We ran the study of a defect (r²SCAN, against HSE06's band edges) on an iridium-for-iron substitution in marcasite iron ditelluride and found that its defect's formation energy in mid-gap, under the growth that favours it is 0.22 eV.
We ran the study of a defect (r²SCAN+rVV10, against HSE06's band edges) on a calcium interstitial in monoclinic K3DyAs2S8 (C2/c, #15) and found that its defect's formation energy in mid-gap, under the growth that favours it is 2.39 eV and its interstitial's formation energy in mid-gap, from its element is -2.55 eV.
When interstitial H in weberite-type La3TaO7 (Cmcm) is calculated with the study of a defect (r²SCAN, against HSE06's band edges), the defect's formation energy in mid-gap, under the growth that favours it is 0.41 eV.
When a technetium-for-tungsten substitution in tungstenite (tungsten(IV) sulfide) (P63/mmc, #194) is calculated with the study of a defect (r²SCAN+rVV10, against HSE06's band edges, with one trapped carrier's self-interaction removed), the defect's formation energy in mid-gap, under the growth that favours it is 0.81 eV.
We ran the study of a defect (r²SCAN, against HSE06's band edges) on a sulfur interstitial in orthorhombic dimagnesium tricarbide (Pnnm, #58) and found that its defect's formation energy in mid-gap, under the growth that favours it is 5.13 eV and its interstitial's formation energy in mid-gap, from its element is 1.78 eV.
We ran the study of a defect (r²SCAN+rVV10, against HSE06's band edges) on an yttrium-for-germanium substitution in monoclinic Ag2HgGeTe2S2 (C2, #5) and found that its defect's formation energy in mid-gap, under the growth that favours it is 2.32 eV.
We ran the study of a defect (r²SCAN, against HSE06's band edges) on a phosphorus-for-silicon substitution in orthorhombic silicon(IV) oxide (Ibam, #72) and found that its defect's formation energy in mid-gap, under the growth that favours it is 0.27 eV and its defect's formation energy in mid-gap on its cheapest site, under the growth that favours it is 0.27 eV.
We ran the study of a defect (r²SCAN, against HSE06's band edges) on a copper interstitial in alpha-YPS and found that its defect's formation energy in mid-gap, under the growth that favours it is 1.83 eV and its mid-gap cost of interstitial Cu from its element is 1.83 eV.
When Pd on Cu's site in Cu2ZnSiTeSe3 (Cm) is calculated with the study of a defect (r²SCAN, against HSE06's band edges), the defect's formation energy in mid-gap, under the growth that favours it is 1.60 eV.
We ran the study of a defect (r²SCAN, against HSE06's band edges) on Fe on Si's site in NiSi64 (R-3m) and found that its defect's formation energy in mid-gap, under the growth that favours it is 2.59 eV.
When a nitrogen interstitial in tetragonal CuIn2AsS2 (I-4m2, #119) is calculated with the study of a defect (r²SCAN, against HSE06's band edges), the defect's formation energy in mid-gap, under the growth that favours it is 3.54 eV and the interstitial's formation energy in mid-gap, from its element is 2.51 eV.
We ran the study of a defect (r²SCAN+rVV10, against HSE06's band edges) on a molybdenum-for-tantalum substitution in rhombohedral Ta2W2O11 (R-3m, #166) and found that its defect's formation energy in mid-gap, under the growth that favours it is -0.43 eV.
We ran the study of a defect (r²SCAN, against HSE06's band edges) on a hydrogen interstitial in tetragonal Cd2OTe (I-42d, #122) and found that its defect's formation energy in mid-gap, under the growth that favours it is -0.01 eV.
We ran the study of a defect (r²SCAN+rVV10, against HSE06's band edges, with one trapped carrier's self-interaction removed) on a silver-for-cadmium substitution in orthorhombic Cd4Se3S (Pmn21, #31) and found that its defect's formation energy in mid-gap, under the growth that favours it is 0.67 eV.
When a hydrogen interstitial in rhombohedral HgIn4As4Se (R3m, #160) is calculated with the study of a defect (r²SCAN+rVV10, against HSE06's band edges), the defect's formation energy in mid-gap, under the growth that favours it is 1.06 eV.
We ran the study of a defect (r²SCAN+rVV10, against HSE06's band edges) on an antimony-for-oxygen substitution in triclinic C3H3O3N7 (P-1, #2) and found that its defect's formation energy in mid-gap, under the growth that favours it is 0.70 eV.
When a rhodium-for-molybdenum substitution in monoclinic Ba7Sr5Mo4N16 (P21, #4) is calculated with the study of a defect (r²SCAN, against HSE06's band edges), the defect's formation energy in mid-gap, under the growth that favours it is 2.23 eV.
When a calcium-for-yttrium substitution in monoclinic YAl7N8 (Cm, #8) is calculated with the study of a defect (r²SCAN, against HSE06's band edges, with one trapped carrier's self-interaction removed), the defect's formation energy in mid-gap, under the growth that favours it is 0.39 eV.
We ran the study of a defect (r²SCAN+rVV10, against HSE06's band edges) on Ta on Te's site in In2TeSe4 (I4/m) and found that its defect's formation energy in mid-gap, under the growth that favours it is 4.20 eV.
We ran the study of a defect (r²SCAN, against HSE06's band edges, with one trapped carrier's self-interaction removed) on a magnesium-for-scandium substitution in zircon scandium orthovanadate and found that its defect's formation energy in mid-gap, under the growth that favours it is 1.07 eV.
We ran the study of a defect (r²SCAN, against HSE06's band edges) on an iron-for-aluminum substitution in monoclinic strontium dialuminate (C2/c, #15) and found that its defect's formation energy in mid-gap, under the growth that favours it is 0.52 eV.
When a chlorine interstitial in tetragonal MgHgSi2As4 (I-4, #82) is calculated with the study of a defect (r²SCAN, against HSE06's band edges), the defect's formation energy in mid-gap, under the growth that favours it is 3.27 eV and the interstitial's formation energy in mid-gap, from its element is 0.69 eV.
When a platinum-for-magnesium substitution in cubic Mg3CdS4 (P-43m, #215) is calculated with the study of a defect (r²SCAN, against HSE06's band edges), the defect's formation energy in mid-gap, under the growth that favours it is 2.48 eV.
When a hydrogen interstitial in tetragonal CdZnGe2P4 (I-4, #82) is calculated with the study of a defect (r²SCAN, against HSE06's band edges), the defect's formation energy in mid-gap, under the growth that favours it is 1.60 eV.